Simulation summary

LiBa3Nb2O9 (P-3m1), V_Ba⁰ (site 1 of 2), pure-element reservoirs, 45-atom supercell / BEEF-vdW (remark: doubtful: it includes the strain energy of another functional's geometry) / defect formation energy: 9.26 eV
Pt4S2Se5Te (P3m1), V_S⁰ (site 1 of 2), pure-element reservoirs, 36-atom supercell / HSE06+D3(BJ) (remark: doubtful: it includes the strain energy of another functional's geometry) / defect formation energy: 2.42 eV
ZrPdSi (Pnma), Pd_Zr⁰, pure-element reservoirs, 24-atom supercell / HSE (remark: doubtful: it includes the strain energy of another functional's geometry) / defect formation energy: 2.38 eV
Sc2Au2Zn3 (C2/m), (100) surface, 4.4 Å film / HSE / theoretical band gap: 0.00 eV
GeSbTe3, Pb substituting for Sb in a sheet, 1 in 8 / GGA-PBEsol / substitution energy: 0.09 eV
SrAg3Ga2 (C2/m) / HSE / density of states within about 0.4 eV of the Fermi level: 0.382 states/eV per atom
MgCd4Se2Te3(11-20) surface (R3m), 4.5-Å-thick slab / HSE03 / theoretical band gap: 2.70 eV
CaSiN2 (I-42d), (110) surface, 7.4 Å film / HSE / surface energy: 1.53 J/m²
W2SeTe3 (P2/m), sheet, 4 layers / r²SCAN+rVV10 / electron affinity: 3.67 eV
GaAl3P2Sb2 (Cm), (010) surface, 6.2 Å film / AM05 / electron affinity: 4.78 eV
Ag4CdGe2S7 (Cc), Pb_Ge (site 2 of 2), 1/4 substitution / r²SCAN+SOC (remark: doubtful: it includes the strain energy of another functional's geometry) / substitution energy: 1.05 eV
InGa2AlAs4 (Amm2), V_Ga⁰, pure-element reservoirs, 64-atom supercell / r²SCAN+SOC (remark: doubtful: it includes the strain energy of another functional's geometry) / defect formation energy: 3.67 eV
Mg3PdGa2Al3 (P-62m) / r²SCAN / density of states within about 0.2 eV of the Fermi level: 0.339 states/eV per atom
Sr2Zn3InAl4 (P-4m2), neutral Al vacancy (site 1 of 3), 30-atom cell / HISS / density of states within about 0.4 eV of the Fermi level: 0.307 states/eV per atom
Ba2InTe4 (P2_1/m), Te_In⁰, pure-element reservoirs, 28-atom supercell / GGA-PBEsol (remark: doubtful: the k-mesh, or the interpolation on it, may be too coarse) / defect formation energy: 1.85 eV
RhSn4(110) surface (Ccce), 11.1-Å-thick slab / r²SCAN+SOC / work function: 4.29 eV
RhCoZnAl (F-43m) / SevenNet-l3i5 (machine-learned potential) (remark: without LO-TO splitting) / top optical phonon: 282 cm⁻¹
VNbO4 (C2/m) / MVS / net moment: 0.33 μB per atom
Ba2ScO4(100) surface (I4/mmm), 8.3-Å-thick slab / HSE03 (remark: doubtful: it includes the strain energy of another functional's geometry) / surface energy: 0.72 J/m²
IrRhIn2 (P4/mmm), In_Rh⁰, pure-element reservoirs, 32-atom supercell / r²SCAN / defect formation energy: 2.65 eV
Fe7Co(110) surface (Fmmm), 5.9-Å-thick slab / GGA-PBEsol (remark: doubtful) / surface energy: 3.07 J/m²
Cd4Hg2Se5Te (P3m1), Ga_Hg (site 2 of 2), 1/6 substitution / HSE (remark: doubtful) / net spin moment of the cell: 0.000 μB / largest spin moment on one atom: 0.000 μB
La2Au3Cu (Pmm2), neutral Cu-on-Au antisite (next to 3 Au), 24-atom cell / optB88-vdW / density of states within about 0.4 eV of the Fermi level: 0.703 states/eV per atom
RuFeSi(100) surface (Cmcm), 3.8-Å-thick slab / HSE / theoretical band gap: 0.00 eV
RuNiGe4 (I4/mcm) / HSE / energy of formation: -0.19 eV per atom
Ag4Cu(110) surface (P4/mmm), 8.1-Å-thick slab / GGA-PBEsol / theoretical band gap: 0.00 eV
Zr2TiN (Immm) / GGA-PBEsol / density of states within about 0.4 eV of the Fermi level: 0.751 states/eV per atom
double perovskite NaBa2O6I(110) surface, 5.9-Å-thick slab / GGA-PBEsol / electron affinity: 3.25 eV
InAlAs2 (P3m1), (11-20) surface, 12.4 Å film / PET-MAD-S 1.6 (machine-learned potential) / surface energy: 0.58 J/m²
Hf5Se4 (I4/m) / HSE / density of states within about 0.2 eV of the Fermi level: 0.321 states/eV per atom
Ba5Mg4Ga, (110) film, about 9 Å thick ({110} on the underlying cubic axes) / SG4 / density of states within about 0.2 eV of the Fermi level: 1.088 states/eV per atom
Sr3Zn8Ga3 (P-1) / r²SCAN+D4 / density of states within about 0.4 eV of the Fermi level: 0.382 states/eV per atom